Computed values

Formula  System  Method  Remark  Thermodynamically stable charge state with Fermi level at the valence band edge of β-Ga2O3 [e]  Favoured charge state q at E_F = E_CBM of β-Ga2O3 [e]
Al on Ga's site near the interface of amorphous SiO2 on β-Ga2O3(-201)  distance into β-Ga2O3 from interface 1: 2.5 Å  r²SCAN  one site in one model; shallow levels aren't counted; includes a wider rearrangement of the stack  2  0.00